DFT results

HSE06 gives HgIn4Te3 (P2/c) a density of states within about 0.4 eV of the Fermi energy of 0.275 states/eV per atom.
LDA gives SiH4 (I-43m) a computed energy band gap of 6.05 eV.
PBEsol gives CaYSe2 (P4/mmm) a density of states within about 0.2 eV of the Fermi energy of 0.309 states/eV per atom, an average Fermi velocity of 7.731 10⁵ m/s, a GH of 42.58 GPa, a modulus of elasticity (Hill average) of 106.2 GPa, a relative energy vs. the R-3m polymorph of 3.82 meV/atom and a Poisson's ratio (Hill) of 0.247.
PBEsol+D3(BJ) predicts that C8H20AsLiO4 (C2/c) (at 12 GPa) has a largest local magnetic moment (spin contribution) of 0.719 Bohr magnetons.
r2SCAN predicts that Ga2Co2Ir2FeMn (P-4m2) has a magnetic moment of 1.17 μ_B/atom.
SCAN gives Sn3HfO8 (Cmmm) (-1.5% biaxial strain in the (100) plane) a computed energy band gap of 2.69 eV.
HSE06 predicts that FePd2Zn (I4/mmm) (spins 90° spiral) has a density of states within about 0.4 eV of the Fermi energy of 0.236 states/eV per atom, a largest local magnetic moment (spin contribution) of 3.487 Bohr magnetons and a total energy with respect to the ferromagnetically initialised state of 82.05 meV per Fe atom.
r2SCAN+D3(BJ) predicts that TaWS2Se2 (R3m) has a ΔEf of -0.93 eV atom⁻¹.
r2SCAN predicts that PbAg2GeO4 (I222) (at 16 GPa) has a direction-averaged hole mass mh (harmonic mean) of 0.817 m_e.
PBEsol predicts that V2LaO6 (C2/m) (+3% biaxial strain in the (010) plane) has a lattice parameter a of 11.06 angstrom, a cell length b of 3.771 angstrom, a unit cell dimension c of 7.093 angstrom, a density of 3.914 g/cc, an average nearest-neighbor distance ⟨dNN⟩ of 1.818 angstrom and a shortest V nearest-neighbour distance of 1.647 angstrom.
AM05 gives TaCr8 (I4/mmm) (+3.38% shear strain between [100] and [001]) a density of states within about 0.2 eV of the Fermi energy of 0.642 states/eV per atom.
HSE06+BSE gives pseudobrookite TiGa2O5 an Eb^exc of the direct-exciton ground state of 0.814 eV, a lowest bright exciton energy of 4.147 eV, a strong-absorption edge at α = 10 × 10⁴ cm⁻¹ of 4.004 eV, a reflectance at 589 nm of 12.83 % and a n(589 nm) of 2.116.
LDA predicts that TiZrPtS6 (P3m1) has a computed energy band gap of 0.16 eV.
HSE06 predicts that MgHg4Zn3Se8 (P3m1) (on the lattice of MgHg4Zn3S8) has an average nearest-neighbor distance ⟨dNN⟩ of 2.430 angstrom and a ⟨d⟩ from the Se site to its 4 NNs of 2.477 angstrom.
SOGGA gives GaInLi2Se4 (I-42m) a direction-averaged hole mass mh (harmonic mean) of 0.297 m_e, a GH of 13.01 GPa, a modulus of elasticity (Hill average) of 31.79 GPa, a Poisson's ratio (Hill) of 0.222 and a longitudinal wave velocity of the polycrystalline aggregate of 2.777 km s⁻¹.
EAM (force field) predicts that Mo5Ta2Ti (I4/mmm) (-0.8% uniaxial strain along [110]) has an atomic volume of 16.3 Å³/atom.
HSE06 gives NiSr2O3F (P4/nmm) a computed energy band gap of 0.00 eV.
PBEsol predicts that TaNbV2GeSi (Pm) has an atomic volume of 14.6 Å³/atom.
PET-OMAD-S (machine-learned potential) gives CdPbAs2 (Amm2) a lowest zone-centre optic mode frequency (negative when imaginary) of 24.71 cm^-1.
PET-OMat-S (machine-learned potential) predicts that NbGa (Pnma) has an atomic volume of 16.9 Å³/atom.
PBEsol gives Mn4Fe4Ni (I4/mmm) a magnetic moment of 1.22 μ_B/atom.
PBEsol predicts that Ni3PdCo3Fe7 (P4mm) has a density of states within about 0.4 eV of the Fermi energy of 0.993 states/eV per atom, a spin polarisation of the electronic states near the Fermi level of -44.91 % and a largest local magnetic moment (spin contribution) of 2.771 Bohr magnetons.
PBEsol predicts that TaCu5Al4 (P4/mmm) has a density of states within about 0.2 eV of the Fermi energy of 0.234 states/eV per atom.
rev-vdW-DF2 gives Sb2Se2Te (R3m) (+0.75% shear strain between [11-20] and [1-100]) a strain energy per atom of 0.156 meV/atom and a stress in shear of 0.230 GPa.